| compound | case | functional | remark | result |
|---|---|---|---|---|
| gas-phase reaction Fe(triaz)3 → Fe(triaz)2 + triaz | triaz: 1,3-diisopropyltriazenido | a collision-limit estimate on r2SCAN-D4//PBE0-D3(BJ) | not checked against measurements; the functionals disagree widely; a ground state's spin is unsure | log10 of an upper bound on the high-pressure rate constant in s⁻¹ (200 °C) 0.1 |
| gas-phase reaction NiCl2(NH3) → NiCl2 + NH3 | - | a collision-limit estimate on ωB97M(2)//PBE0-D3(BJ) | not checked against measurements | log10 of an upper bound on the high-pressure rate constant in s⁻¹ (200 °C) 2.8; log10 of an upper bound on the high-pressure rate constant in s⁻¹ (300 °C) 5.1; log10 of an upper bound on the high-pressure rate constant in s⁻¹ (400 °C) 6.7 |
| gas-phase reaction Os(CO)5 → Os(CO)4 + CO | - | a collision-limit estimate on PBE0-D3(BJ) | not checked against measurements | log10 of an upper bound on the high-pressure rate constant in s⁻¹ (200 °C) -1.4; log10 of an upper bound on the high-pressure rate constant in s⁻¹ (300 °C) 2.0; log10 of an upper bound on the high-pressure rate constant in s⁻¹ (400 °C) 4.4 |
| gas-phase reaction Ru(CO)4(PF3) → Ru(CO)3(PF3) + CO | - | a collision-limit estimate on ωB97M(2)//PBE0-D3(BJ) | not checked against measurements | log10 of an upper bound on the high-pressure rate constant in s⁻¹ (200 °C) 1.6 |
| the gas-phase reaction BMe2(OAc) → BMe2 + OAc | - | a collision-limit estimate on CCSD(T)//PBE0-D3(BJ) | not checked against measurements; the program warned about an electronic state | log10 of an upper bound on the high-pressure rate constant in s⁻¹ (200 °C) -41.4; log10 of an upper bound on the high-pressure rate constant in s⁻¹ (300 °C) -30.6; log10 of an upper bound on the high-pressure rate constant in s⁻¹ (400 °C) -23.0 |
| the gas-phase reaction Cr(CO)5(PH3) → Cr(CO)5 + PH3 | - | a collision-limit estimate on ωB97M(2)//PBE0-D3(BJ) | not checked against measurements | log10 of an upper bound on the high-pressure rate constant in s⁻¹ (200 °C) -1.0; log10 of an upper bound on the high-pressure rate constant in s⁻¹ (300 °C) 2.3; log10 of an upper bound on the high-pressure rate constant in s⁻¹ (400 °C) 4.6 |
| gas-phase reaction NiCl2(thf) → NiCl2 + THF | thf: tetrahydrofuran | a collision-limit estimate on CCSD(T)//PBE0-D3(BJ) | not checked against measurements; the program warned about an electronic state | log10 of an upper bound on the high-pressure rate constant in s⁻¹ (200 °C) 5.1; log10 of an upper bound on the high-pressure rate constant in s⁻¹ (300 °C) 7.2; log10 of an upper bound on the high-pressure rate constant in s⁻¹ (400 °C) 8.7 |
| gas-phase reaction [Y(NHMe)3]2 → 2 Y(NHMe)3 | - | a collision-limit estimate on ωB97M-V//PBE0-D3(BJ) | not checked against measurements | log10 of an upper bound on the high-pressure rate constant in s⁻¹ (400 °C) 0.3 |
| gas-phase reaction V(iBu)Cl3 → VCl3 + iBu | - | a collision-limit estimate on CCSD(T)//PBE0-D3(BJ) | not checked against measurements; the program warned about an electronic state | log10 of an upper bound on the high-pressure rate constant in s⁻¹ (200 °C) -1.0; log10 of an upper bound on the high-pressure rate constant in s⁻¹ (300 °C) 2.7; log10 of an upper bound on the high-pressure rate constant in s⁻¹ (400 °C) 5.2 |
| gas-phase reaction AlMeCl2(CO) → AlMeCl2 + CO | - | a collision-limit estimate on PBE0-D3(BJ) | not checked against measurements | log10 of an upper bound on the high-pressure rate constant in s⁻¹ (200 °C) 12.6 |
| the gas-phase reaction TaCl5(NCMe) → TaCl5 + MeCN | NCMe: acetonitrile | a collision-limit estimate on ωB97M-V//PBE0-D3(BJ) | not checked against measurements | log10 of an upper bound on the high-pressure rate constant in s⁻¹ (200 °C) 8.8; log10 of an upper bound on the high-pressure rate constant in s⁻¹ (300 °C) 10.3; log10 of an upper bound on the high-pressure rate constant in s⁻¹ (400 °C) 11.4 |
| gas-phase reaction Ti(OH)(OMe)3 → Ti(OMe)3 + OH | - | a collision-limit estimate on r2SCAN-D4//PBE0-D3(BJ) | not checked against measurements | log10 of an upper bound on the high-pressure rate constant in s⁻¹ (200 °C) -31.6; log10 of an upper bound on the high-pressure rate constant in s⁻¹ (300 °C) -22.9; log10 of an upper bound on the high-pressure rate constant in s⁻¹ (400 °C) -16.9 |
| gas-phase reaction BH3(py) → BH3 + pyridine | py: pyridine | a collision-limit estimate on CCSD(T)//PBE0-D3(BJ) | not checked against measurements | log10 of an upper bound on the high-pressure rate constant in s⁻¹ (200 °C) 2.9 |
| gas-phase reaction Mo(CO)5(CNMe) → Mo(CO)5 + CNMe | CNMe: methyl isocyanide | a collision-limit estimate on r2SCAN-D4//PBE0-D3(BJ) | not checked against measurements | log10 of an upper bound on the high-pressure rate constant in s⁻¹ (200 °C) -2.6; log10 of an upper bound on the high-pressure rate constant in s⁻¹ (300 °C) 1.0; log10 of an upper bound on the high-pressure rate constant in s⁻¹ (400 °C) 3.5 |
| gas-phase reaction Co(CO)3(NO) → Co(CO)3 + NO | - | a collision-limit estimate on CCSD(T)//PBE0-D3(BJ) | not checked against measurements; a large T1 diagnostic; the program warned about an electronic state | log10 of an upper bound on the high-pressure rate constant in s⁻¹ (200 °C) -8.3; log10 of an upper bound on the high-pressure rate constant in s⁻¹ (300 °C) -3.5; log10 of an upper bound on the high-pressure rate constant in s⁻¹ (400 °C) -0.2 |
| gas-phase reaction LaCp2(NHMe) → LaCp2 + NHMe | - | a collision-limit estimate on PBE0-D3(BJ) | not checked against measurements | log10 of an upper bound on the high-pressure rate constant in s⁻¹ (200 °C) -18.8; log10 of an upper bound on the high-pressure rate constant in s⁻¹ (300 °C) -12.1; log10 of an upper bound on the high-pressure rate constant in s⁻¹ (400 °C) -7.5 |
| gas-phase reaction AlCl3(py) → AlCl3 + pyridine | py: pyridine | a collision-limit estimate on ωB97M-V//PBE0-D3(BJ) | not checked against measurements | log10 of an upper bound on the high-pressure rate constant in s⁻¹ (200 °C) -0.4; log10 of an upper bound on the high-pressure rate constant in s⁻¹ (300 °C) 2.9 |
| gas-phase reaction Cr(CO)5(PF3) → Cr(CO)4(PF3) + CO | - | a collision-limit estimate on PBE0-D3(BJ) | not checked against measurements | log10 of an upper bound on the high-pressure rate constant in s⁻¹ (200 °C) -2.5; log10 of an upper bound on the high-pressure rate constant in s⁻¹ (300 °C) 1.2; log10 of an upper bound on the high-pressure rate constant in s⁻¹ (400 °C) 3.8 |
| the gas-phase reaction LaCp2F → LaCp2 + F | - | a collision-limit estimate on r2SCAN-D4//PBE0-D3(BJ) | not checked against measurements | log10 of an upper bound on the high-pressure rate constant in s⁻¹ (200 °C) -54.4; log10 of an upper bound on the high-pressure rate constant in s⁻¹ (300 °C) -42.0; log10 of an upper bound on the high-pressure rate constant in s⁻¹ (400 °C) -33.2 |
| gas-phase reaction Ga(SiH3)3 → Ga(SiH3)2 + SiH3 | - | a collision-limit estimate on CCSD(T)//PBE0-D3(BJ) | not checked against measurements | log10 of an upper bound on the high-pressure rate constant in s⁻¹ (200 °C) -12.1; log10 of an upper bound on the high-pressure rate constant in s⁻¹ (300 °C) -6.7; log10 of an upper bound on the high-pressure rate constant in s⁻¹ (400 °C) -2.9 |
| the gas-phase reaction Pt(C5Me5)2 → Pt(C5Me5) + C5Me5 | - | a collision-limit estimate on PBE0-D3(BJ) | not checked against measurements | log10 of an upper bound on the high-pressure rate constant in s⁻¹ (200 °C) -14.2; log10 of an upper bound on the high-pressure rate constant in s⁻¹ (300 °C) -8.1; log10 of an upper bound on the high-pressure rate constant in s⁻¹ (400 °C) -3.8 |
| gas-phase reaction [ZnMeI]2 → 2 ZnMeI | - | a collision-limit estimate on r2SCAN-D4//PBE0-D3(BJ) | not checked against measurements | log10 of an upper bound on the high-pressure rate constant in s⁻¹ (200 °C) 10.3; log10 of an upper bound on the high-pressure rate constant in s⁻¹ (300 °C) 11.4; log10 of an upper bound on the high-pressure rate constant in s⁻¹ (400 °C) 12.2 |